When orthorhombic AuNiCa (Imma) is calculated with r2SCAN, the reflectivity (450 nm) is 57 %, the reflectivity (550 nm) is 59 %, the reflectivity (633 nm) is 61 % and the reflectivity (650 nm) is 62 %.
We ran r2SCAN on orthorhombic Pd3Sr2 (Immm) and found that its atomic volume is 23.3 Å3/atom.
We ran r2SCAN on rhombohedral HfIn2CaO6 (R3) and found that its Vzz(Ca) is 2.33 ×10²¹ V/m², its (Vxx − Vyy)/Vzz at the Ca site is 0.00, its magnitude of the Ca quadrupole coupling constant is 2.30 MHz, its maximum calcium nuclear quadrupole resonance (NQR) frequency is 0.493 MHz, its Vzz(Hf) is 10.8 ×10²¹ V/m² and its (Vxx − Vyy)/Vzz at the Hf site is 0.00.
When monoclinic Gd5Po2O10Cl3 (C2/m) is calculated with r2SCAN, the average Gd Bader charge is 2.18 e, the average Po Bader charge is 2.29 e, the average O Bader charge is -1.31 e and the average Cl Bader charge is -0.78 e.